According to r²SCAN, a V_O + NH complex near the a-HfO2/a-SiO2 interface (at a depth of 5.5 Å in amorphous SiO2 from interface 1) (remark: one site in one model; shallow levels aren't counted) has a thermodynamically stable charge state with EF at the valence band maximum of amorphous HfO2 of 1 e and a stable defect charge for the Fermi level at the bottom of the conduction band of amorphous HfO2 of 0.00 e.